crystal	symmetry	case	functional	result	measured
MgCoNi2C	P4/mmm	-	PBEsol	lattice constant a 3.792 Å; lattice constant c 3.676 Å; density 6.678 g/cm³; mean distance to the nearest neighbour 2.022 Å; shortest distance from C to its first shell of neighbours 1.838 Å; longest distance from C to its first shell of neighbours 1.896 Å	-
cubic fluorite SnO2	-	-	PBE	density 7.335 g/cm³; mean distance to the nearest neighbour 2.229 Å; lattice constant a 5.148 Å; mean distance from the Sn site to its 8 nearest neighbours 2.229 Å	SnO2 (P42/mnm): density = 7 g/cm³ (288 to 298 K)
orthorhombic MnCoB2	Pmn21	-1% [100] uniaxial strain	LDA	density of states within about 0.2 eV of the Fermi level 0.478 states/eV per atom; spin polarisation near the Fermi level -47.81 %; largest spin moment on one atom 1.836 μB	-
tetragonal MgTaNbO6	P42nm	-	PBEsol	mean electron effective mass 1.68 electron masses	-